DFT results

[r2SCAN+U+rVV10] AgMn2Cl8 (P-1): volume = 24 Å³ per atom
[DFT-r2SCAN] Ba₂CdAmO₆ (Fm3̄m): computed band gap = 0.6 eV
[DFT-r2SCAN] MgPdIr₂O₆ (Cmmm) (remark: metallic, and in good metals electrons carry most of the heat): bulk over shear modulus = 3.36, longitudinal sound speed = 5.66 km/s, transverse sound speed = 2.61 km/s, mean sound speed = 2.94 km/s, Debye temperature = 392 K, minimum lattice thermal conductivity = 1.2 W/(m K)
[DFT-r2SCAN] Sr₂Fe₂OS₂F₂ (I4/mmm): electron effective mass = 32.00 electron masses